DFT results

PBEsol predicts that TaSbSe5 (I4mm) has a volume of 44.7 Å3/atom.
PBE predicts that ordered CsAuBr1.5Cl1.5 (Fmm2, no. 42) has a unit-cell parameter a of 11.04 angstrom, a lattice parameter b of 11.69 angstrom, a lattice constant c of 10.89 angstrom, a theoretical density of 4.754 g cm⁻³ and a mean nearest-neighbour (NN) spacing of 2.720 angstrom.